DFT results

r²SCAN+rVV10 run on amorphous Si3N4 with 4.3 × 10¹⁴ F/cm² and 4.3 × 10¹⁴ NH/cm², RuO4 adsorbed, 1.16 nm² cell (remark: one patch of a glass that a learned potential made; the slab has a lower form) finished: closest approach of the molecule's O to any surface H atom = 2.24 angstrom, q_Bader of the adsorbed molecule = -0.07 e
r²SCAN+rVV10 run on a-SiO2 with a surface OH coverage of 4.1 per nm², 2,2,6,6-tetramethyl-3,5-heptanedione (enol) adsorbed, 1.45 nm² cell (remark: one patch of a glass that a learned potential made; the slab has a lower form) finished: closest approach of the molecule's O to any surface H atom = 1.71 angstrom, q_Bader of the adsorbed molecule = 0.04 e
r²SCAN+rVV10 run on a-Al2O3 with a surface OH coverage of 7.2 per nm², MoO2Cl2 adsorbed on a full inhibitor layer of (dimethylamino)trimethylsilane (bound by SiMe3(NMe2) + H* → SiC3H9* + C2H7N; 2.7 per nm²), 1.11 nm² cell (remark: one patch of a glass that a learned potential made; the slab has a lower form) finished: closest approach of the molecule's O to any surface H atom = 1.80 angstrom, Δz of the precursor's Mo from the undisturbed layer's top heavy atom, positive above it = -1.1 angstrom, q_Bader of the adsorbed molecule = -0.02 e
r²SCAN+rVV10 run on Cu2O(100) model of the Cu native oxide, with 5.6 bridging OH sites per nm², butanal adsorbed, 1.43 nm² cell finished: closest approach of the molecule's O to any surface H atom = 1.79 angstrom, q_Bader of the adsorbed molecule = -0.01 e